Simulation summary

Formula, System, Theory, Remark, "C-13 Fermi-contact coupling constant of the atom with the highest spin density, charge state 0 [MHz]"
interstitial H near the interface of SiO2 on 4H-SiC(1-100), "1.8 Å into the amorphous SiO2 from interface 2, bonded to 1 O at charge +1, bonded to 1 C at charge -1", HSE06, "one site in one model; the H stays a proton, with its electrons on the stack's own atoms; this method missed its lab check", 102.9